freestanding (001)-oriented ZrO2 thin film 6 cation layers thick, cut from the ferroelectric orthorhombic Pca2_1 phase, polar axis c, 1×2 cell, with 2 × (OH⁻ added on the positive face and H⁺ added on the negative face), doped with 2 Y for Zr and 1 O vacancy per 53 Å² cell, dopants in the outermost cation layer at the polarization's negative face
functional: r2SCAN+rVV10
remark: not checked against measurements; includes a lasting rearrangement of the host; sensitive to the arrangement of H; the k-mesh can miss a band edge
ionisation energy (polarization's positive face): 6.63 eV
ionisation energy (polarization's negative face): 6.52 eV
electron affinity (polarization's positive face): 2.66 eV
electron affinity (polarization's negative face): 2.54 eV
calculated band gap (counting any surface states): 3.98 eV

a free-standing (010) film of 5 cation layers cut from monoclinic (P21/c) ZrO2, bare
functional: HSE06 on r2SCAN+rVV10 geometries
remark: not checked against measurements; the k-mesh can miss a band edge
ionisation energy (mean of both faces): 8.78 eV
electron affinity (mean of both faces): 4.12 eV

unsupported 8-cation-layer Hf0.5Zr0.5O2 (011) slab cleaved from the centrosymmetric orthorhombic Pbcn phase, indexed on a 4.9 × 5.7 × 5.2 Å cell, Hf and Zr in alternate planes, with 3 H2O taken up on each face per 38 Å² cell
functional: one-shot HSE06 on r2SCAN+rVV10 orbitals and geometries
remark: this method missed its lab check; sensitive to the arrangement of H; the k-mesh can miss a band edge
ionisation energy (from the bulk band edge, face with the higher vacuum level): 7.50 eV
ionisation energy (from the bulk band edge, face with the lower vacuum level): 7.25 eV

freestanding (100)-oriented HfO2 thin film 6 cation layers thick, cut from the ferroelectric orthorhombic Pca2_1 phase, polar axis c, 1×2 cell, bare, doped with 2 Lu for Hf and 1 O vacancy per 51 Å² cell, dopants in the second cation layer
functional: one-shot HSE06 on r2SCAN+rVV10 orbitals and geometries
remark: not checked against measurements; the k-mesh can miss a band edge; 4f levels left out
ionisation energy (face near the dopants): 8.03 eV
ionisation energy (far face): 8.45 eV
electron affinity (face near the dopants): 2.85 eV
electron affinity (far face): 3.27 eV
calculated band gap (counting any surface states): 5.18 eV